DFT results

rVV10 gives YHBrI [P6$_3$mc, no. 186] (uniaxially strained by -2% along [0001]) a strain energy of 1.176 meV per atom and a σ$_{uniaxial}$ (tensile > 0) of -0.796 GPa. HSE06 hybrid DFT predicts that NiCuIn4 [P4/mmm] has an atomic volume of 20.3 Å3/atom. r2SCAN+D3(BJ) predicts that KLiGa2S4 [I-4] has a computed smallest direct gap of 3.141 eV. BEEF-vdW predicts that Cs2Cu2Cl2IBr [Amm2] has an atomic volume of 34.6 Å3/atom. SevenNet-0 (machine-learned potential) gives L12 Pd$_3$V (biaxial ε$_∥$ = +2.4%, (111) plane) (remark: not the ground state) a lowest optical-branch frequency at the BZ center (negative for an imaginary mode) of -53.38 cm-1. HSE06 hybrid DFT predicts that CaZnSn [P63/mmc] has an electronic density of states near the Fermi level (within about 0.2 eV) of 0.159 states/eV per atom. CHGNet 0.3.0 (machine-learned potential) gives In$_2$AlCo$_4$Ge [Pmmm, no. 47] (biaxial ε$_∥$ = +4.5%, (001) plane) (remark: without LO-TO splitting) a highest-frequency Γ mode without LO–TO splitting of 256 cm-1. Measurements on MgSe (zincblende, F-43m) find a band gap of 4.0 eV. HSE06 hybrid DFT gives rock-salt MgSe [Fm-3m] a computed VBM–CBM gap of 2.65 eV. PBEsol+DMFT gives NiCuBa$_2$O$_4$ [C2/m, no. 12] (biaxial ε$_∥$ = -3%, (001) plane) a largest long-lived d-shell local moment in the paramagnetic state of 0.803 Bohr magnetons and a largest equal-time local magnetic moment of any d shell of 0.931 Bohr magnetons. r2SCAN meta-GGA gives cubic MgO$_2$ a Voigt–Reuss–Hill shear modulus of 95.33 GPa, an E$_{VRH}$ of 235.0 GPa, an elastic stiffness constant C$_{11}$ of 275.2 GPa, an elastic stiffness constant C$_{12}$ of 82.13 GPa, an elastic stiffness constant C$_{44}$ of 94.54 GPa and a ν$_H$ of 0.233. GGA-PBEsol gives wolframite-type TaScO$_4$ a Voigt–Reuss–Hill shear modulus of 74.42 GPa, an E$_{VRH}$ of 196.7 GPa, a ν$_H$ of 0.322, a polycrystalline longitudinal elastic wave velocity v$_l$ of 6.395 km s⁻¹, a S-wave velocity of the polycrystalline material of 3.280 km s⁻¹ and an elastic Debye temperature θ$_D$ of 483.2 K. DFT-LDA gives NbHf$_3$C$_2$N$_2$ [P$\bar{6}$m2, no. 187] a computed VBM–CBM gap of 0.00 eV. AM05 predicts that Zn$_2$AgAu$_2$Ca [P$\bar{3}$m1, no. 164] has an electronic density of states near the Fermi level (within about 0.2 eV) of 0.332 states/eV per atom. PET-OMAD-S (machine-learned potential) predicts that ordered BaS$_{0.25}$Se$_{0.75}$ [P4/mmm, no. 123] has a lowest optical-branch frequency at the BZ center (negative for an imaginary mode) of 36.25 cm-1, an orientation-averaged phonon thermal conductivity at 300 K of 3.873 W m⁻¹ K⁻¹, a phonon thermal conductivity perpendicular to the c-axis at 300 K of 4.136 W m⁻¹ K⁻¹, a κ$_L$ along the c axis at 300 K of 3.346 W m⁻¹ K⁻¹ and a lattice thermal conductivity (κ$_{xx}$ + κ$_{yy}$ + κ$_{zz}$)/3 at 300 K with one isotope per element of 3.903 W m⁻¹ K⁻¹. r2SCAN+SOC predicts that ZrZnAg [P4/nmm] has a formation enthalpy of -0.12 eV/atom. vdW-DF-cx gives SbInO$_3$ [Pna2$_1$, no. 33] (remark: doubtful: it includes the strain energy of another functional's geometry) a formation enthalpy of -1.44 eV/atom. HSE06 hybrid DFT gives SnCdCu$_2$Se$_2$S$_2$ [Fmm2, no. 42] an atomic volume of 23.1 Å3/atom. HSE12s predicts that CuTa$_2$ [I4/mmm, no. 139] has an atomic volume of 16.2 Å3/atom. GGA-PBEsol predicts that ordered In$_{0.75}$Al$_{0.25}$As$_{0.75}$Sb$_{0.25}$ [Pmm2, no. 25] has an atomic volume of 28.1 Å3/atom. HISS predicts that NiCuSi$_4$ [R$\bar{3}$m, no. 166] (remark: without LO-TO splitting) has a highest-frequency Γ mode without LO–TO splitting of 367 cm-1. PBEsol+DMFT gives Pt$_3$V$_2$ [I4/mmm, no. 139] a largest long-lived d-shell local moment in the paramagnetic state of 0.330 Bohr magnetons, a largest equal-time local magnetic moment of any d shell of 1.921 Bohr magnetons and a ratio of the quasiparticle effective mass to the band mass of 1.306. GGA-PBEsol gives Hf2Pd [I4/mcm] a formation enthalpy of -0.46 eV/atom. r2SCAN meta-GGA predicts that KNa5H4F2 [Cm] has a mean high-frequency relative permittivity of 2.474 and a polarization-averaged long-wavelength refractive index of 1.573. DFT-LDA predicts that AlBN$_2$ [Cm, no. 8] has an atomic volume of 8.8 Å3/atom.